DFT results

r2SCAN+rVV10 predicts that a Pt atom (in C2H6Pt; bonded to 2 C, and to 3 Ru of the surface) of reacted Pt(MeCp)Me3 (split into C2H6Pt (on Ru), C6H7 (on Ru) and CH3 (on Ru)) on clean (0001) surface of ruthenium (at a coverage of 0.99/nm²) (remark: other products may be lower) has a bond length Pt-C of 2.05 Å, a shortest bond length Pt-Ru (to the surface) of 2.52 Å, a longest bond length Pt-Ru (to the surface) of 2.97 Å and a height above the adsorbate-free surface's top heavy atom of 2.1 Å.